[DD-PBE0 on HSE06 geometries] wurtzite gallium mononitride in P6₃mc, magnesium-indium pair (Mg_Ga–In_Ga), charge 0, spin 1/2, about C1 symmetry, nucleus: Ga with 4 N at 1.91 to 1.96 Å, 1.91 Å from the atom with the most spin, the highest in isotropic coupling's size of 3 such (remark: may not be the lowest state of this charge; the cell is far too small for this state; sensitive to the k-mesh; the isotropic part lacks core polarization): Fermi contact term for ⁶⁹Ga = -37.4 MHz, axial hyperfine coupling constant b of ⁶⁹Ga (with A∥ = a + 2b) = 1.22 MHz
[PBEsol on HSE06 geometries] zinc-blende GaAs in F-43m, interstitial Fe, charge +1, spin 3/2, about C3v symmetry, nucleus: Ga with 4 As at 2.45 to 2.47 Å, 4.74 Å from the atom with the most spin, mean of 3 alike (remark: the isotropic part lacks core polarization): Fermi contact term for ⁶⁹Ga = 6.93 MHz, axial hyperfine coupling constant b of ⁶⁹Ga (with A∥ = a + 2b) = 0.66 MHz
[DD-PBE0 on HSE06 geometries] β-gallia, indium-calcium pair (In_Ga–Ca_Ga), charge +1, spin 1, on the Ga site with 6 O at a mean 2.00 Å and the Ga site with 6 O at a mean 2.00 Å, about C1 symmetry, nucleus: Ga with 6 O at 1.92 to 2.08 Å, 2.08 Å from the atom with the most spin (remark: the isotropic part lacks core polarization): Fermi contact term for ⁶⁹Ga = -20.1 MHz, axial hyperfine coupling constant b of ⁶⁹Ga (with A∥ = a + 2b) = -0.25 MHz